Calculations on Co₅Fe₃Pt₂ (No. 123) with MACE-MPA-0 (machine-learned potential) yield a bulk modulus K of 203 GPa.